TaHfSi2 in P21/m
functional: r2SCAN meta-GGA
formation energy: -0.6 eV/atom

RuNi3CuAl5 in P4mm
functional: revTPSS
density of states within about 0.2 eV of the Fermi energy: 0.322 states/eV per atom